Computed values

rhombohedral BaTa$_{2}$As$_{2}$O$_{11}$ (R-3m), +2.4% (11-20) biaxial strain, out-of-plane dimension fixed by DFT (r2SCAN) (remark: doubtful: two programs disagree under PBEsol) -> shortest O–neighbor distance in the first coordination shell 1.653 angstrom
CrB-type YGe (Cmcm), +1.6% (001) biaxial strain, out-of-plane dimension fixed by hybrid DFT (HSE06) -> calculated bandgap 0.00 eV [measured: unstrained YGe (Cmcm): band gap = 0 eV (metallic, no gap)]
orthorhombic W$_{2}$AgRh (Pmm2), constrained to the W$_{2}$IrRh lattice by DFT (r2SCAN) -> mean nearest-neighbor separation 2.705 angstrom, mean Ag-site bond distance (CN = 12) 2.754 angstrom
RbVN2 (Fd-3m) by PET-OMAD-S (machine-learned potential) -> volume 17.4 Å³ per atom
BaRhSiO6 (P312) by DFT-LDA (remark: doubtful) -> E$_{form}$ -2.20 eV/atom
Ti2HfRh3 (P4/mmm) by hybrid DFT (HSE06) -> lowest optical-branch frequency at the BZ center (negative for an imaginary mode) 72.88 cm^-1
triclinic Cd$_{2}$SiGePAs$_{3}$ (P1) by r²SCAN+D3(BJ)-ATM -> volume 23.6 Å³ per atom
hexagonal MgLaSn (P6$_{3}$/mmc) by hybrid DFT (HSE06) -> bulk modulus K 54 GPa